First-principles data

TcBaO3 (Pm-3m, cubic) was studied in HSE06, where its calculated minimum vertical gap between the valence and conduction bands equals 2.79 eV, its D_calc equals 7.25 g/cm3 and its energy above the convex hull of competing phases equals 6 meV/atom.
Within r²SCAN+rVV10, tetragonal thallium indium selenide is found to have a calculated minimum vertical gap between the valence and conduction bands of 0.92 eV. When TlInSe2 (I4/mcm) is measured, the smallest direct gap is 1.36 eV (TlSe type, single crystal, forbidden direct transition, extrapolated to zero pressure, optical absorption).